| Crystal | Space group | Case | Theory | Remark | Result | experiment |
|---|---|---|---|---|---|---|
| monoclinic Hg3Te4Tl2(001) slab | C2/c | - | r2SCAN+rVV10 | - | specific surface energy 0.27 J/m² | - |
| hexagonal Ba2Rh12Sb7 | P-6 | - | r2SCAN, harmonic | - | ω_max (r2SCAN) 243 cm⁻¹; r2SCAN frequency of the softest cell-doubling mode (imaginary shown as negative) 19 cm⁻¹; upper-to-lower edge frequency ratio of the lowest phonon band gap (r2SCAN, 1 if no gap) 1.04; 1D u_rms(Sb) at 0 K (r2SCAN) 0.0356 Å; Sb phonon band center from r2SCAN 149 cm⁻¹; ⟨F⟩_Sb (r²SCAN) 189 N/m | - |
| monoclinic Ag2MnNiO4 | P2/c | - | r2SCAN+U | - | net magnetic moment μ 0.00 μB per atom | - |
| hcp Zr(10-13) slab | - | - | DFT-r2SCAN | - | vacuum work function 3.50 eV | Zr (P63/mmc): work function = 4.13 eV (compact iodide-process wire after prolonged annealing, thermionic emission) |
| orthorhombic C4RuSc3 | Immm | - | DFT-r2SCAN | - | compression modulus 193 GPa | - |
| monoclinic BiO4Sc | P2/c | - | perturbation theory (r2SCAN) | - | AMSET input high-frequency relative permittivity 5.4 | - |
| trigonal Al4Ca3Si6 | P-3m1 | - | linear response in PBEsol | - | λ 0.29 | - |
| orthorhombic AgK2P(311) slab | Cmcm | - | DFT-r2SCAN | perhaps lowered by a distortion | specific surface energy 0.54 J/m² | - |
| tavorite HLiMnO5P | - | temperature: 300 | DFT-HSE06 | - | relative weight of the four-phonon channel in the scattering of phonons that carry heat, from HSE06-based Boltzmann transport at room temperature 10.2 %; mean free path above which phonons carry half of the heat at room temperature (Boltzmann transport, HSE06) 22.0 nm | - |
| pabstite (BaO9Si3Sn) | - | - | r2SCANh | - | static dielectric constant ε0 7.4 | - |
| monoclinic CoInLa4 | C2/m | - | r2SCAN+rVV10 | - | E_f -0.26 eV atom⁻¹ | - |
| orthorhombic Gd2O5Ti | - | - | DFT-r2SCAN | - | elastic shear modulus 66 GPa; Young's modulus 172 GPa | - |
| tetragonal Fe7Ni3(103) slab | P4/mmm | - | DFT-r2SCAN | - | specific surface energy 2.54 J/m² | - |
| Ruddlesden–Popper Ba3O7Zr2 | - | - | DFT-r2SCAN | - | cell volume per atom 16.1 Å3/atom | - |
| kesterite Ag2SnTe4Zn | - | temperature: 900, bands: hse06 | Boltzmann transport with scattering in proportion to the density of states (r2SCAN's bands fitted to HSE06's, with spin-orbit coupling) | - | Seebeck coefficient α (no doping, 900 K, 1/τ ∝ DOS) -351 μV K⁻¹ | - |
| triclinic Cu5Na2O14Si4 | P-1 | - | HSE06, on the structure from r2SCAN+U | - | optical dielectric constant 3.03 | - |
| orthorhombic CuHfMnS4 | Imma | - | DFT-r2SCAN | - | cell volume per atom 19.1 Å3/atom | - |
| triclinic Mo2RuSe4 | P-1 | temperature: 300 | DFT-HSE06 | - | largest principal value of the lattice thermal conductivity tensor at room temperature (HSE06, phonon BTE) 10.80 W/m-K; isotropic average of κl at room temperature in the absence of isotopic disorder (HSE06 Boltzmann transport calculation) 10.13 W/m-K; relative weight of the four-phonon channel in the scattering of phonons that carry heat, from HSE06-based Boltzmann transport at room temperature 2.0 %; mean free path above which phonons carry half of the heat at room temperature (Boltzmann transport, HSE06) 165.2 nm; aa component of the lattice thermal conductivity tensor at room temperature (phonon Boltzmann equation, DFT-HSE06) 10.35 W/m-K; κL along b at room temperature (BTE, HSE06) 10.35 W/m-K | - |
| tetragonal B2Co5Mn2Si | P4/mbm | - | DFT-r2SCAN | - | net magnetic moment μ 0.97 μB per atom | - |
| tetragonal Pd5SZn | P4/mmm | - | DFT-r2SCAN | - | crystallographic density Dx 10.02 g/cm³; E_compound − E_competing phases 5 meV atom⁻¹; energy of cohesion 3.92 eV atom⁻¹; density of states at the Fermi level 0.31 per eV per atom | - |
| cubic La2O7Zr2 | Fd-3m | - | Meep, on r2SCAN with the gap of HSE06 | - | metalens zone efficiency at 365 nm 65.1 % | - |
| tetragonal Ho5Se4Zn | I4/m | - | anisotropic Eliashberg theory in r2SCAN | - | anisotropic Migdal–Eliashberg critical temperature Tc (r²SCAN, SOC-corrected where applicable) 0.0 K | - |
| chalcopyrite AgInTe2 | - | - | Boltzmann equation in r2SCAN+rVV10 | - | ratio of coherence conductivity κc to total lattice thermal conductivity κL at room temperature (BTE with the r2SCAN functional) 6.00 %; highest-to-lowest directional ratio of lattice thermal conductivity κl at room temperature obtained by solving the BTE with r2SCAN force constants 1.10; κ_lat along the lowest-conductivity axis (T = 300 K, BTE, r²SCAN) 1.51 W/m-K; r2SCAN BTE mode-averaged phonon linewidth normalized by frequency at room temperature 5.00 %; Tr(κL)/3 at room temperature from DFT (r2SCAN) and the Boltzmann transport equation 1.57 W/m-K | thermal conductivity = 1.55 W/(m K) (chalcopyrite) |
| rhombohedral Co8NbZr3 | R3m | - | DFT-r2SCAN | - | E_f -0.16 eV atom⁻¹ | - |